Simulation summary

When rhombohedral Mn3Pd5Sn2 [R-3m, rhombohedral] is calculated with r2SCAN, the formation energy is -0.52 eV/atom. We ran r2SCAN on orthorhombic FeCo2Sn3 [Pmma, orthorhombic] and found that its formation energy is 0.07 eV/atom. When trigonal W2Ga [P-3m1, trigonal] is calculated with r2SCAN, the formation energy is 0.20 eV/atom. We ran r2SCAN on orthorhombic ZrFe2SiC [Cmcm, orthorhombic] and found that its formation energy is -0.44 eV/atom. We ran HSE06+D3 on tetragonal (NH4)8(TeBr6)3(TeIBr5) [P4mm, tetragonal] and found that its formation energy is -0.54 eV/atom. We ran r2SCAN+U on cubic Ca3ScAlSi3O12 [Ia-3, cubic] and found that its formation energy is -3.47 eV/atom. We ran r2SCAN+rVV10 on monoclinic Cu2BeSnTe4 [Pc, monoclinic] and found that its formation energy is -0.22 eV/atom. We ran r2SCAN+rVV10 on rhombohedral Tl2PbCr2O8 [R-3m, rhombohedral] and found that its formation energy is -1.69 eV/atom.